crystal & symmetry & system & theory & result & experiment \\
\hline
ordered CdSe$_{0.75}$Te$_{0.25}$ & R3m & - & r2SCAN & lattice constant a 4.419 Å; lattice constant c 43.28 Å; density 5.542 g/cm³; mean distance to the nearest neighbour 2.678 Å & - \\
Ga2S3 & Cm & -0.8% uniaxial strain along [001] & r2SCAN & lattice constant a 16.07 Å; lattice constant b 3.678 Å; lattice constant c 8.904 Å; density 3.264 g/cm³; mean distance to the nearest neighbour 2.237 Å; shortest distance from Ga to its first shell of neighbours 2.183 Å & unstrained Ga2S3 (Cc): density = 3.7 g/cm³ \\